First-principles data

compound & theory & remark & result \\
\hline
P-4m2 InGaSb2(100) [zincblende (110)] on F-43m SiGe(110) & r2SCAN+rVV10 & - & interfacial work of separation 1.41 J/m2; minimum distance across the interface d$_{min}$ 2.38 Å; interface dipole barrier -0.541 eV \\
Pn-3m Cu2O(110) on Imma Zn2SnO4(010) [spinel (110)] & r2SCAN+rVV10 & - & interfacial work of separation 1.50 J/m2; minimum distance across the interface d$_{min}$ 1.97 Å; interface dipole barrier -0.575 eV \\
P6$_3$/mmc MoSe$_2$(0001)/P6$_3$mc CdSe(0001)B interface, lattice match 2 & r2SCAN+rVV10 & - & interfacial work of separation 0.376 J/m2; minimum distance across the interface d$_{min}$ 2.77 Å; interface dipole barrier -0.405 eV \\
F$\bar{4}$3m TmNiSb(110)/R$\bar{3}$m Sr$_2$NI(10$\bar{1}$4) interface & r2SCAN+rVV10 & - & interfacial work of separation 0.851 J/m2; minimum distance across the interface d$_{min}$ 2.21 Å; interface dipole barrier 1.28 eV \\
P$\bar{3}$1m Li$_2$ZrF$_6$(10$\bar{1}$1)/P6$_3$/mmc BN(0001) interface & r2SCAN+rVV10 & - & interfacial work of separation 0.169 J/m2; minimum distance across the interface d$_{min}$ 2.69 Å; interface dipole barrier 0.0467 eV \\
I4/mmm WSi2(001) on P42/mnm RuO2(110) & r2SCAN+rVV10 & - & interfacial work of separation 3.78 J/m2; minimum distance across the interface d$_{min}$ 1.62 Å; Φ(WSi$_2$) − Φ(RuO$_2$) -0.816 eV \\
P4/mmm FePt(100)/Pnma SrTa$_2$O$_6$(100) interface & r2SCAN+rVV10 & this method failed a lab check: work of separation & interfacial work of separation 1.08 J/m2 \\
I4/mcm Pt$_3$Ge(211)/P4/mmm BaNb$_4$O$_6$(100) interface & r2SCAN+rVV10 & - & interfacial work of separation 3.35 J/m2; minimum distance across the interface d$_{min}$ 2.51 Å; Φ(Pt$_3$Ge) − Φ(BaNb$_4$O$_6$) 1.91 eV \\
P$\bar{3}$m1 SiTe$_2$(0001)/R$\bar{3}$m AgInO$_2$(01$\bar{1}$2) interface & r2SCAN+rVV10 & this method failed a lab check: work of separation & interfacial work of separation 0.509 J/m2 \\
Fm$\bar{3}$m Co$_2$MnGa(100)/P6$_3$/mmc Pt$_2$Si$_3$(10$\bar{1}$0) interface, lattice match 2 & r2SCAN+rVV10 & - & interfacial work of separation 3.44 J/m2; minimum distance across the interface d$_{min}$ 2.18 Å; Φ(Co$_2$MnGa) − Φ(Pt$_2$Si$_3$) -0.584 eV \\
P6$_3$/mmc MoS$_2$(0001)/F$\bar{4}$3m AlSb(111)B interface & r2SCAN+rVV10 & - & interfacial work of separation 0.352 J/m2; minimum distance across the interface d$_{min}$ 2.42 Å; interface dipole barrier 0.247 eV \\
Fm$\bar{3}$m Ag(111)/P6$_3$/mcm Ti$_5$Si$_3$(0001) interface & r2SCAN+rVV10 & - & interfacial work of separation 2.44 J/m2; minimum distance across the interface d$_{min}$ 2.56 Å; Φ(Ag) − Φ(Ti$_5$Si$_3$) 1.71 eV \\
R$\bar{3}$m CuGaO$_2$(01$\bar{1}$2)/F$\bar{4}$3m AgI(110) interface & r2SCAN+rVV10 & - & interfacial work of separation 0.379 J/m2; minimum distance across the interface d$_{min}$ 2.32 Å; interface dipole barrier -0.448 eV \\
Pnma Ir$_2$Si(100)/I4/mmm Ba$_2$PbO$_4$(112) interface & r2SCAN+rVV10 & this method failed a lab check: work of separation & interfacial work of separation 2.48 J/m2 \\
Pnnm NiSb2(110) on P6/mmm ZrB2(10-11), fit 3 & r2SCAN+rVV10 & - & interfacial work of separation 2.37 J/m2; minimum distance across the interface d$_{min}$ 2.05 Å; Φ(NiSb$_2$) − Φ(ZrB$_2$) 0.570 eV \\
Cmce Ga(001) on Fm-3m CaF2(111) & r2SCAN+rVV10 & this method failed a lab check: work of separation & interfacial work of separation 0.314 J/m2 \\